Simulation summary

Se substituting for S (site 2 of 4) in Nb2MoVS8 [P-6m2] (1 in 24) was studied in r²SCAN+D3(BJ)-ATM, where its density of states within about 0.4 eV of the Fermi level equals 0.283 states/eV per atom, its spin polarisation near the Fermi level equals -35.16 %, its net spin moment of the cell equals 7.665 μB and its largest spin moment on one atom equals 1.019 μB.
Rb4KF5 [I4/m] was studied in SevenNet-0 (machine-learned potential), where its shear modulus (Hill average) equals 12.89 GPa, its Young's modulus (Hill average) equals 33.25 GPa, its elastic constant C11 equals 44.51 GPa, its elastic constant C12 equals 17.72 GPa, its elastic constant C13 equals 17.13 GPa and its elastic constant C33 equals 44.59 GPa.
A neutral iridium monovacancy in IrRh₂NiAl₄ [R3̄m] (periodic cell with 32 atoms) was studied in r²SCAN-L, where its density of states within about 0.4 eV of the Fermi level equals 0.421 states/eV per atom.
Rh8PbGe5Si2 [Pm] (far pair) was studied in HISS, where its density of states within about 0.4 eV of the Fermi level equals 0.332 states/eV per atom.
The (110) surface of Ta₂NbRu [Fm3̄m] (6.8 Å thick film) was studied in HISS+SOC, where its work function equals 4.71 eV.
γ-molybdenum monocarbide was studied in WC, where its volume equals 10.2 Å³ per atom.
The (101̄0) surface of CdGa₂HfO₆ [P3̄m1] (11.9 Å thick film) was studied in r²SCAN, where its ionization potential equals 5.80 eV.
Ag2Rh2Pt5 [Imm2] was studied in r²SCAN+rVV10, where its density of states within about 0.4 eV of the Fermi level equals 1.393 states/eV per atom.
Neutral sulfur on the germanium site (site 3 of 5) in ordered GeS₀.₃₇₅Te₀.₆₂₅ [Cm] (32-atom cell, μ_i = μ_i(pure element)) was studied in GGA-PBEsol, where its defect formation energy equals 1.17 eV.
ZrTaCo₄ [F4̄3m] was studied in GGA-PBEsol, where its spin polarisation near the Fermi level equals -12.02 % and its largest spin moment on one atom equals 0.331 μB.
Within HSE, Pb₂CdSeTe₂ [Imm2] is found to have a theoretical band gap of 0.19 eV.
The (010) surface of CuNi₃Sn₂Sb [Cm] (9.9 Å thick film) was studied in BEEF-vdW, where its work function equals 4.73 eV.
The (112̄0) surface of BaYPd₂Ga₂ [P3̄m1] (4.5 Å thick film) was studied in r²SCAN, where its work function equals 3.33 eV.
Within r²SCAN, YSc₅N₆ [P4/mmm] is found to have a lattice constant a of 3.243 Å and a lattice constant c of 13.69 Å.
Within GGA-PBEsol, MoGe [P2₁3] is found to have a volume of 15.1 Å³ per atom.
Within HISS, ordered Hf₀.₂₅Zr₀.₇₅O₂ [Cm] is found to have a theoretical widest gap near the Fermi level of 6.519 eV and a theoretical gap between filled and empty levels of 6.519 eV.
Pt₃Cu₂ [P3̄m1] was studied in vdW-DF-C09, where its density of states within about 0.4 eV of the Fermi level equals 0.846 states/eV per atom.
Sc2InN3 [Pmmm] was studied in PBEsol+SOC, where its theoretical widest gap near the Fermi level equals 0.671 eV and its theoretical gap between filled and empty levels equals 0.671 eV.
Gallium replacing zinc (next to 1 Ni and 2 Zn) in La₂NiZn₃ [Pmm2] (1/12 substitution) was studied in r²SCAN, where its lattice constant a equals 3.873 Å, its lattice constant b equals 4.443 Å, its lattice constant c equals 7.649 Å, its mean distance from the doped site to its 3 nearest neighbours equals 2.544 Å and its change in volume per atom equals 0.321 %.
A neutral fluorine monovacancy (2-fold site) in Rb₂FeF₅ [P4/mmm] (32-atom cell, μ_i = μ_i(pure element)) was studied in r²SCAN (remark: not the ground state), where its defect formation energy equals 4.71 eV.
A film, in (110) orientation, of ordered Cd₀.₅Zn₀.₅S (t_film ≈ 10 Å, surface ∥ parent {21-30}_hex, Te replacing the outermost S) was studied in HISS, where its ionization potential equals 6.26 eV.
Within GGA-PBEsol, a neutral lanthanum monovacancy in LaMnRuP₂ [I4̄m2] (periodic cell with 25 atoms) is found to have a density of states within about 0.4 eV of the Fermi level of 0.726 states/eV per atom.
SnReS4 [Pmma] was studied in r²SCAN+rVV10, where its density of states within about 0.4 eV of the Fermi level equals 0.363 states/eV per atom.
Within r²SCAN, ordered Ta₀.₂₅Nb₀.₇₅Zn [I4mm] is found to have a theoretical band gap of 0.00 eV.
Ag substituting for Ge in GeHfO3 [R3m] (1 in 7) was studied in HSE, where its theoretical widest gap near the Fermi level equals 3.810 eV, its theoretical gap between filled and empty levels equals 0.000 eV, its net spin moment of the cell equals 1 μB and its largest spin moment on one atom equals 0.066 μB.
The (010) surface of ScTiIr [Pnma] (8.6 Å thick film) was studied in r²SCAN, where its mean distance to the nearest neighbour equals 2.528 Å, its distance between the film's outermost nuclei equals 6.501 Å and its shortest distance between two atoms equals 2.393 Å.
The (001) surface of WTi₃O₈ [Immm] (10.0 Å thick film) was studied in HSE, where its theoretical band gap equals 0.00 eV.
Ba3SrTa2O9 [P-3m1] was studied in HSE, where its theoretical widest gap near the Fermi level equals 4.939 eV and its theoretical gap between filled and empty levels equals 4.939 eV.
Within SevenNet-0 (machine-learned potential), NiPdAuZn3 [I4/mmm] (remark: doubtful: it relaxed to a cell whose proportions differ from the given one's by over 8%) is found to have a volume of 14.2 Å³ per atom.
La₂PtSi [P2₁/m] was studied in PET-OMAD-S (machine-learned potential), where its volume equals 25.0 Å³ per atom.
Within SevenNet-0 (machine-learned potential), Ga substituting for Fe in FeCo2Ni [P4/mmm] (1 in 8) is found to have a substitution energy of -0.18 eV.
ZrNiBi [F-43m] was studied in PBEsol+DMFT, where its largest lasting moment of a d shell in the paramagnet equals 0.032 μB, its largest instantaneous moment of a d shell equals 0.967 μB and its mass enhancement of the quasiparticles equals 1.064.